crystal & system & method & remark & result \\
\hline
hydroxylated α-Al2O3(0001) with 15.3 bridging OH/nm² & reaction O-H* + (O)2AlMe* → (O)3Al* + CH4 (later ligand exchange; following O-H* + AlMe3 → O-AlMe2* + CH4 and then O-H* + O-AlMe2* → (O)2AlMe* + CH4; the grafted Al is bonded to two O and one OH of the surface), 1.37 nm² cell & r²SCAN+rVV10 & this method missed its lab check on barriers & activation energy barrier (Ea) 1.04 eV; barrier for the back reaction of the adsorbed products 1.10 eV \\
(100) face of silicon in the 2×1 reconstruction, with each dimer passivated by one NH2 and one H and NH2 confined to one side of the row & etch step (*Si)2(*SiH)Si(NH2) + HF(g) + HF(g) → (*Si)(*SiH)SiF(NH2) + *SiH + HF(g) (HF breaking the Si-Si back bond, with a second HF as the proton's relay), 1.18 nm² cell & HSE06-D3(BJ)//r²SCAN+rVV10 & r2SCAN+rVV10 missed its lab check on barriers; a higher saddle may lie on the way; a lower path may exist; the relay never takes the proton & E(TS) − E(adsorbed reactants) 2.28 eV; transition-state energy relative to the separated reactants 0.73 eV; reverse activation energy from an intermediate 1.66 eV \\
β-phase Si3N4(0001) at coverages of 6.0 NH2 nm⁻² and 6.0 NH nm⁻² & reaction N-Zr(C5H5)(NH2)(NMe2)* + NH3 → N-Zr(C5H5)(NH2)2* + HNMe2 (co-reactant's ligand exchange; following N-H* + ZrCp(NMe2)3 → N-Zr(C5H5)(NMe2)2* + HNMe2 and then N-Zr(C5H5)(NMe2)2* + NH3 → N-Zr(C5H5)(NH2)(NMe2)* + HNMe2; the grafted Zr is bonded to one NH of the surface), 1.50 nm² cell & HSE06-D3(BJ)//r²SCAN+rVV10 with a ωB97M-V cluster correction & r2SCAN+rVV10 missed its lab check on barriers & E(TS) − E(adsorbed reactants) 1.03 eV; transition-state energy relative to the separated reactants 0.64 eV; transition-state energy relative to the adsorbed products 0.55 eV \\
otherwise H-covered 4H-SiC(000-1) & reaction F* + H* → HF(g) (recombinative desorption) at two neighbouring top atoms (C-F and C-H), 0.98 nm² cell & RPBE//r²SCAN+rVV10 & r2SCAN+rVV10 missed its lab check on barriers; a spin crossing wasn't calculated & reaction barrier 2.71 eV; transition-state energy relative to the adsorbed products 0.46 eV; overall energy barrier including desorption (largest rise from any state to a subsequent one) 2.71 eV \\
otherwise clean Ge(001)-2×1 under −1.5% in-plane strain & reaction SiH2Cl* → SiHCl* + H* (decomposition of an adsorbed fragment; the group's H moves to a surface Ge atom that is three or more bonds from its site, and its Si atom bonds to a surface Ge atom that is two bonds from its site) at the two atoms of one dimer (Ge-SiH2Cl and Ge-Cl), 2.48 nm² cell & RPBE//r²SCAN+rVV10 & r2SCAN+rVV10 missed its lab check on barriers; a higher saddle may lie on the way; a lower path may exist; a state with two lone dangling bonds may have a lower, spin-polarized form; other bonds change too; the reference surface relaxed to a lower form; the surface rearranged as it relaxed & activation energy barrier (Ea) 1.72 eV; activation energy for the back reaction 1.08 eV \\
α-cristobalite SiO2(101) with 4.9 single Si-OH groups per nm² & reaction O-Mn(EtCp)* + H2S → O-Mn(SH)* + EtCpH (co-reactant's ligand exchange; following O-H* + Mn(EtCp)2 → O-Mn(EtCp)* + EtCpH; the grafted Mn is bonded to one O and one OH of the surface), 1.63 nm² cell & HSE06-D3(BJ)//r²SCAN+rVV10 & r2SCAN+rVV10 missed its lab check on barriers & surface reaction barrier from the adsorbed reactant, E_act 0.54 eV; transition-state energy relative to the separated reactants -0.02 eV; barrier for the back reaction of the adsorbed products 0.63 eV; overall energy barrier including desorption (largest rise from any state to a later one) 0.82 eV \\
diamond(100)-(2×1), with one H on each dimer atom & etch step (*C)2(*CH)CH + I(g) → (*C)2(*CH)C• + HI(g) (I• taking H), 1.01 nm² cell & HSE06-D3(BJ)//r²SCAN+rVV10 & this method missed its lab check on barriers; no saddle was found; semilocal DFT tends to lower or remove radicals' barriers; the gas has taken charge in one state, which semilocal DFT tends to put too low & forward activation barrier starting from the adsorbed reactant 1.72 eV \\
stepped silicon (001)-(2×1) surface, rebonded SB edge structure, all other surface sites capped by H & reaction Cl* + H* → HCl(g) (recombinative desorption) at the two atoms of the upper terrace's last dimer (Si-Cl and Ge-H), 4.73 nm² cell & HSE06-D3(BJ)//r²SCAN+rVV10 with a CCSD(T) cluster correction & r2SCAN+rVV10 missed its lab check on barriers; no saddle was found & activation energy barrier (Ea) 2.58 eV \\
adsorbate-free TiN(100) & reaction SiH2(NHtBu)2 → SiH2(NHtBu)* + NHtBu* (dissociative adsorption), 1.16 nm² cell & RPBE//r²SCAN+rVV10 & r2SCAN+rVV10 missed its lab check on barriers; a higher saddle may lie on the way; its electronic state is in doubt; the saddle may be that of another motion & surface reaction barrier from the adsorbed reactant, E_act 1.16 eV; transition-state energy relative to the separated reactants 1.28 eV; activation energy for the back reaction 0.13 eV; energetic span of the reaction path (largest rise from any state to a later one) 1.28 eV \\
otherwise clean GaAs(001) c(4×4)α & reaction C(CH3)3* → H* + CH2C(CH3)2(g) (β-hydride elimination; the group's β H atom goes to a surface Ga atom that is two bonds from its site) at the two atoms of one dimer (Ga-C(CH3)3 and bare As), the dimer is the middle one of its block, 1.28 nm² cell & RPBE//r²SCAN+rVV10 & not checked against measurements & activation energy barrier (Ea) 1.81 eV; barrier for the back reaction of the adsorbed products 1.01 eV \\
clean Si0.5Ge0.5(001)-2×1, strained to the lattice of Si (−2.0%) & reaction N (adatom) + Si (top layer) → N (top layer) + Si (adatom) (an adatom's exchange into the top layer), 2.36 nm² cell & RPBE//r²SCAN+rVV10 & not checked against measurements; a bare dimer is flat rather than buckled in some state; may be too high, as neighbouring dimers tilt alike at a saddle; one random arrangement of the alloy & forward barrier from an intermediate state 1.06 eV; back-reaction barrier (largest minimum-to-saddle climb) 0.64 eV \\
GaN(0001) with 0.75 ML Cl (relative to top-layer Ga) & ligand transfer Cl* + Al(CH3)3 → CH3* + AlCl(CH3)2, which hands CH3 to a top Ga atom (originally bonded to 3 N and 2 Cl), 1.05 nm² cell & r²SCAN+rVV10 & this method missed its lab check on barriers; the polar slab has an unscreened field; the saddle may be that of another motion & ETS − EIS 0.74 eV; transition-state energy relative to the separated reactants 0.28 eV; ETS − E_products(ads) 1.32 eV; overall barrier including desorption (largest rise from any state to a later one) 0.74 eV \\